First-principles data

Calculations on Sr<sub>2</sub>ZrPbO<sub>6</sub> in R3 with DFT-PBEsol yield a volume of 14 Å³ per atom.